[r²SCAN] Ta2O5 (Cmmm, No. 65), substitutional tungsten on the tantalum site, 1 in 8 (remark: doubtful: it includes the strain energy of another functional's geometry): substitution energy E_sub = 3.59 eV
[LAK] chalcopyrite CuBS2, substitutional germanium on the boron site, 1 in 8 (remark: doubtful: it includes the strain energy of another functional's geometry): substitution energy E_sub = 2.01 eV
[DFT-LDA] CdI2-type HfSe2, substitutional zirconium on the hafnium site, 1 in 9 (remark: doubtful: it includes the strain energy of another functional's geometry): substitution energy E_sub = -0.07 eV
[AM05] CdHgS2 (R3m, No. 160), substitutional selenium on the sulfur site (next to 3 Cd and 1 Hg), 1 in 14 (remark: doubtful: it includes the strain energy of another functional's geometry): substitution energy E_sub = -0.01 eV